PBEsol+SOC run on Sc2TaNbGe2, (001) film, about 15 Å thick finished: N(E) within ~0.2 eV of EF = 0.871 states/eV per atom
PBEsol run on thortveitite-type In2Ge2O7 (C2/m), Re substituting for Ge, 1 in 8 (remark: doubtful: the moment doesn't fit the electron count, so bands are partly filled on this k-mesh) finished: net spin magnetisation per cell = 2.124 μB, maximum spin magnetic moment on a single atom = 0.845 μB